| Crystal | Space group | Case | Method | Remark | Result |
|---|---|---|---|---|---|
| In-Ga-Zn oxide (amorphous, 2:1:1 metal atomic ratio) | - | Zn atom (bonded to 4 O at 1.89 to 2.02 Å), non-defective cell, melt-quench realization 5 | r²SCAN with semicore states | such values missed their lab check; a learned potential made the glass | ⁶⁷Zn quadrupole coupling constant (C_Q) 17.2 MHz |
| baddeleyite-type HfO₂ | - | N interstitial defect (Nᵢ), M_tot = 0 μ_B at q = +1, M_tot = 1 μ_B at q = 0, metastable state at q = +1 | DD-r²SCAN | - | ε(1+/0) − Ev 2.69 eV; Ec − ε(1+/0) 3.89 eV |
| intermetallic Cs₅Cd₂Tl₁₁ | Amm2, No. 38 | DFT-r2SCAN optimised structure, a0 < c0 < b0 | LAK + Boltzmann transport with a constant mean free path | the same calculation in r2SCAN missed its lab check; so anisotropic that a polycrystal's value can lie far from the mean | low-field Hall coefficient R0 for H ∥ a at T = 295 K 56.8 ×10⁻¹⁰ m³/C; normal Hall coefficient at 295 K (low field along b, negative for n-type conduction) 49.6 ×10⁻¹⁰ m³/C; low-field ordinary RH (295 K, H ∥ c) 33.4 ×10⁻¹⁰ m³/C; direction-averaged initial slope dρ_H/dB of the ordinary Hall resistivity at 295 K (negative if electron-like) 46.6 ×10⁻¹⁰ m³/C |
| the gas-phase reaction ScH3 + NH3 → ScH2(NH2) + H2 | - | - | PBE0-D3(BJ) | not checked against measurements | enthalpy of reaction at 298 K -117.7 kJ mol⁻¹; ΔS_rxn at 298 K and 1 bar -17 J/(mol K) |
| gaseous MgI(NH2) | - | name: amidoiodomagnesium | ωB97X-D3(BJ) | - | zero-point energy 0.680 eV; lowest harmonic vibrational frequency 112 cm^-1; largest harmonic wavenumber 3672 cm^-1 |
| amorphous In-Ga-Zn oxide (In:Ga:Zn = 3:2:1) | - | O atom (bonded to 1 In and 2 Ga; 2.54 Å from the defect) at an O vacancy (charge 0; the missing O was bonded to 2 In and 2 Ga; nearest metals In at 1.9 Å, Ga at 2.2 Å, In at 2.3 Å, Ga at 2.4 Å and In at 2.9 Å) | DFT-r2SCAN | not checked against measurements; a learned potential made the glass; with the core hole its sign may differ | initial-state O 1s core-level shift (CLS) from the mean O binding energy in the defect-free film 0.03 eV; ΔEB(O 1s, initial state) with respect to the same site in the defect-free cell 0.17 eV |
| isolated neutral Al–Zr diatomic system | - | collision treated classically, repulsive wall only, lowest state found, as a function of relative translational energy | scalar-relativistic CCSD(T) | not checked against measurements; less sure, as one determinant describes the pair poorly | cross section for momentum transfer at an energy of 100 eV 3.85 Å²; cross section for momentum transfer at an energy of 300 eV 2.18 Å²; cross section for momentum transfer at an energy of 1000 eV 1.04 Å²; cross section for momentum transfer at an energy of 3000 eV 0.488 Å² |
| Al4 cluster adsorbed on clean InP(110) | - | unreacted with the surface | HSE06+D3(BJ)//r²SCAN+rVV10 | the same calculation in r2SCAN+rVV10 missed its lab check; may include a change of the surface itself; rests on an intact structure that is metastable against reacting with the surface; the program warned about an electronic state; the heaped form may be barely stable, or a saddle; the flat form isn't level | energy of the heaped or upright form less the flat-lying form 0.99 eV |